* reaction chd* → cyclo[CH2CHCHCHCHCH]* + H* on Mo(110) precovered with 2.3 (EtCp) per nm², 1.75 nm² cell, chd: 1,3-cyclohexadiene: optB88-vdW//rev-vdW-DF2 (remark: the same calculation in rev-vdW-DF2 missed its lab check on clean surfaces' barriers; any barrier to entering the layer is left out) E_TS relative to the gas-phase reactant -0.72 eV